Simulation summary

orthorhombic Sr3PtAu2 [#65] by r2SCAN -> volume-specific absorption cross-section σ_abs/V of a small sphere in H₂O (400–700 nm) 25 μm²/μm³, volume-specific absorption cross-section σ_abs/V of a small sphere in H₂O (700–1350 nm) 15 μm²/μm³